Computed values

compound & symmetry & case & functional & remark & result \\
\hline
CaSb2Te4 & R-3m & holes & r²SCAN with spin–orbit coupling & The undoped crystal's own electrons and holes change the coefficient by 10 μV/K or more up to 10¹⁸ per cm³ at 600 K and up to 10¹⁹ at 900 K, and the second set's often at heavier doping and lower temperature too. Those values, of which some even have their sign reversed, hang on the gap, and on giving electrons and holes the same relaxation time. r2SCAN usually makes a gap too narrow. HSE06 gives these bands a gap of 0.53 eV & S (600 K, doping 1e+18 cm⁻³) 255 μV/K; S (600 K, doping 1e+19 cm⁻³) 289 μV/K; S (600 K, doping 1e+20 cm⁻³) 132 μV/K; S (600 K, doping 1e+21 cm⁻³) 50 μV/K \\
tetragonal Cu4TiS4 & #121 & at a temperature of 300 K & r²SCAN & - & 50% thermal conductivity accumulation frequency 40 1/cm; 90% thermal conductivity accumulation frequency 70 1/cm \\
monoclinic MnSn2(BO3)2 & #12 & at a temperature of 600 K & r²SCAN+U+rVV10 & - & wavenumber below which modes carry 50% of the heat in a polycrystal with 100 nm grains 47 1/cm; wavenumber below which modes carry 90% of the heat in a polycrystal with 100 nm grains 194 1/cm \\
cubic Cs2SiF6 & #225 & hole transport & HSE06 with spin–orbit coupling & The holes are so heavy that they may hop rather than move in bands, which the calculation assumes & S (900 K, doping 1e+18 cm⁻³) 943 μV/K; S (900 K, doping 1e+19 cm⁻³) 747 μV/K; S (900 K, doping 1e+20 cm⁻³) 549 μV/K; S (900 K, doping 1e+21 cm⁻³) 351 μV/K \\